* BiWO4 (space group Pna21): r²SCAN+U (remark: the magnetic order is undecided) net magnetization 0.00 μB/atom
* Mn2Sn (space group Fm-3m): r²SCAN+rVV10 net magnetization 0.00 μB/atom; vs experimental value: Mn2Sn (P63/mmc): saturation moment per atom = 0.9 μB
* ScZr4Ti3Fe16 (space group P3m1): r2SCAN net magnetization 1.18 μB/atom
* Sn₅V₁₆Zn₃ (space group P4/mmm, No. 123): r2SCAN net magnetization 0.00 μB/atom